We ran HSE06 on an interstitial tantalum atom (Ta_i) in hafnon (hafnium silicate) (remark: this charge state isn't settled) and found that its minimum Ta–O interatomic distance in charge state -2 is 2.21 Å, its minimum Ta–O interatomic distance in charge state -4 is 1.98 Å and its minimum Ta–O interatomic distance in charge state -5 is 2.03 Å.